Simulation summary

| compound | system | theory | remark | result |
|---|---|---|---|---|
| free-standing ZrO₂ slab (parent phase: non-polar orthorhombic Pbcn, orientation: (101), cation layers: 8) | 5.0 x 5.6 x 5.2 Å reference cell for hkl, uncovered surfaces | r2SCAN+rVV10 | not checked against measurements; the Pbcn crystal isn't quite a minimum; the film left that phase as it relaxed, and what it became depends on the search; the k-mesh can miss a band edge | ionisation potential averaged over the two faces 6.64 eV; EA (average of both surfaces) 2.30 eV; calculated energy band gap (counting any surface states) 4.34 eV |
| free-standing HfO₂ slab (parent phase: polar orthorhombic Pca21, orientation: (100), cation layers: 2) | c-axis polarization, substitution of 2 F for one O on both sides of the slab (2 per side, cell area 25 Å²) | one-shot HSE06 on r2SCAN+rVV10 orbitals and geometries | not checked against measurements; the k-mesh can miss a band edge | ionisation potential averaged over the two faces 10.61 eV; EA (average of both surfaces) 3.75 eV; calculated energy band gap (counting any surface states) 6.86 eV |
| free-standing Hf₀.₅Zr₀.₅O₂ slab (parent phase: polar orthorhombic Pca21, orientation: (011), cation layers: 8) | polar axis along c, alternating Hf and Zr planes, 1 HCl adsorbed per 37 Å² surface cell on each side | r2SCAN+rVV10 | not checked against measurements; it may have no barrier to the lower form; sensitive to the arrangement of H; only metastable; the k-mesh can miss a band edge | ionization potential (IP) on the positive-polarization side 5.63 eV; ionization potential of the negatively polarized surface 8.24 eV; χ (P⁺ surface) 2.73 eV; electron affinity E_vac − E_C on the side with negative bound polarization charge 5.34 eV; calculated energy band gap (counting any surface states) 2.90 eV |